TiMnFe4 (F-43m) was studied in DFT-r2SCAN, where its B0 equals 155 GPa.
LiRhCu2 (Cmmm) was studied in DFT-r2SCAN, where its B0 equals 139 GPa.
Cu2HgGeTe3Se (Cm) was studied in r2SCAN+rVV10, where its B0 equals 57 GPa.
Within r2SCAN+rVV10, Ga2GeTe (I-42d) is found to have a B0 of 56 GPa.
Within r2SCAN+rVV10, Sc2Co3Si (P63/mmc) is found to have a B0 of 141 GPa.
Within r2SCAN+rVV10, LiScBr4 (P2/c) is found to have a B0 of 18 GPa.
Within DFT-r2SCAN, ErMnNi4 (F-43m) is found to have a B0 of 153 GPa.
Within DFT-r2SCAN, La3Rh7As4 (C2/m) is found to have a B0 of 140 GPa.
HoHfGe (P4/nmm) was studied in DFT-r2SCAN, where its B0 equals 95 GPa.
Ba3OTe2 (P4/nmm) was studied in r2SCAN+rVV10, where its B0 equals 38 GPa.
PaNi4Pt (F-43m) was studied in DFT-r2SCAN, where its B0 equals 210 GPa.
Ta2NbAlB8 (P6/mmm) was studied in DFT-r2SCAN, where its B0 equals 261 GPa.
La3BiCu2O8 (P4mm) was studied in DFT-r2SCAN, where its B0 equals 136 GPa.
NbWSi (Pnma) was studied in DFT-r2SCAN, where its B0 equals 238 GPa.
KLaPdO3 (C2/m) was studied in DFT-r2SCAN, where its B0 equals 78 GPa.
rhombohedral GdOF was studied in DFT-r2SCAN, where its B0 equals 140 GPa.
Within r2SCAN+rVV10, beta-MgCl2 (P-3m1) is found to have a B0 of 24 GPa.
Within DFT (LDA), Zr5NbC6 (C2/m) is found to have a B0 of 262 GPa.
RbNb6Se8 (P-3) was studied in r2SCAN+rVV10, where its B0 equals 90 GPa.
Ca19In8N7 (Fm-3m) was studied in DFT-r2SCAN, where its B0 equals 51 GPa.
Within r2SCAN+rVV10, SrSiF6 (R-3m) is found to have a B0 of 78 GPa.
ZrNbO4 (C2/m) was studied in DFT-r2SCAN, where its B0 equals 182 GPa.
Within r2SCAN+U, Ba8CaNi7F32 (P1) is found to have a B0 of 62 GPa.
Within DFT-r2SCAN, Ni2Si3 (P63/mmc) is found to have a B0 of 173 GPa.